crystal & case & method & remark & result \\
\hline
H-terminated Si(110) except at the reaction site & reaction NH3(g) → NH2* + H* (dissociative adsorption) at two bonded surface atoms (bare Si and bare Si), periodic surface cell, 1.25 nm² & r2SCAN+rVV10 & this method missed its lab check on barriers & energy barrier measured from the adsorbed state 1.02 eV; transition-state energy relative to the separated reactants -0.55 eV; backward reaction barrier 1.95 eV \\
(0001) face of alpha-quartz SiO$_2$ bearing 9.7 fluorine atoms per square nanometer & etch step (*O)SiF3 + FNO(g) → *ONO + SiF4(g) (FNO breaking the last Si-O back bond; once the site has reacted with 1 HF), supercell cross-section 1.44 nm² & HSE06-D3(BJ)//r2SCAN+rVV10 with a ωB97M-V cluster correction & r2SCAN+rVV10 missed its lab check on barriers; a lower path may exist & activation energy E$_a$ with respect to the adsorbed reactant state 1.09 eV; transition-state energy relative to the separated reactants 0.95 eV; reverse barrier from the adsorbed products 1.18 eV; effective activation energy E$_a$,eff (largest rise from any state to any subsequent state, desorption included) 1.09 eV \\